| Formula | Space group | System | measured | Method | Remark | Result |
|---|---|---|---|---|---|---|
| Y3ScPt4 | P4/mmm | - | - | DFT (LDA) | doubtful: it includes the strain energy of another functional's geometry | formation energy -1.17 eV atom⁻¹ |
| Ag2ScBO4 | I-4 | +1.2% shear strain between [100] and [001] | - | DFT-r2SCAN | - | lowest optical phonon frequency at Γ (imaginary shown as negative) 62.33 cm^-1; relative permittivity εr (electronic contribution, averaged over directions) 4.583; mean long-wavelength refractive index 2.141 |
| Be2CdHgSe4 | I-4 | - | - | MACE-MPA-0+D3(BJ) (machine-learned potential) | - | polycrystalline shear modulus in the Voigt-Reuss-Hill approximation 26.18 GPa; modulus of elasticity (Hill average) 69.17 GPa; C11 95.99 GPa; C12 55.51 GPa; C13 53.15 GPa; C33 72.02 GPa |
| PdAgCu | No. 156 | - | - | DFT-PBEsol | - | N(E) within ~0.2 eV of EF 0.404 states/eV per atom; mean Fermi speed 7.471 10⁵ m/s; polycrystalline shear modulus in the Voigt-Reuss-Hill approximation 54.48 GPa; modulus of elasticity (Hill average) 146.8 GPa; C11 248.8 GPa; C12 118.8 GPa |
| Ba2MgF6 | P-3m1 | - | - | WC | - | cell volume per atom 14.1 Å³/atom |
| ordered Ga₀.₅Al₀.₅N | No. 8 | +0.75% [100] uniaxial strain | - | SevenNet-l3i5 (machine-learned potential) | - | cell volume per atom 11.2 Å³/atom |
| Sc₃Ru₂Ga | No. 123 | - | - | OFR2 | - | N(E) within ~0.4 eV of EF 0.473 states/eV per atom |
| MgHfAs₂ | No. 166 | - | - | DFT (LDA) | - | N(E) within ~0.2 eV of EF 0.199 states/eV per atom; mean Fermi speed 5.945 10⁵ m/s |
| MgBi2O6 | C2/m | - | MgBi2O6 (trirutile, P42/mnm): band gap 1.61 eV | DFT-HSE06 | - | calculated energy band gap 1.63 eV |
| ZrNbMoP₃ | No. 146 | in the TaNbMoP₃ lattice | - | WC | - | calculated energy band gap 0.00 eV |
| CrB₄ (chromium tetraboride) | No. 58 | - | - | DFT-HSE06 | doubtful: it includes the strain energy of another functional's geometry | formation energy -0.13 eV atom⁻¹ |
| Mg₂Cd₂SeTe₃ | No. 42 | - | - | DFT-HSE06 | - | calculated minimum direct energy gap 2.245 eV |